The band of the Zn-O stretch of O bonded to Hf and Zn (mixed with the bend of OH bonded to Hf and Si; the lower in wavenumber of 2 such; one mode per cell) at the reacting site after the step Hf-O-H* + ZnEt2 → Hf-O-ZnEt* + C2H6 (earlier: HfCl4 binds at O-H and loses Cl as HCl, then H2O replaces the grafted group's Cl with OH, releasing HCl (three times)) on hydroxylated α-cristobalite SiO<sub>2</sub>(101) (single silanols, 4.9 OH/nm²) (in-plane cell area of 1.6 nm²) was studied in rev-vdW-DF2 (remark: the product may have lower forms), where its mean length of the stretching bonds equals 1.853 Å.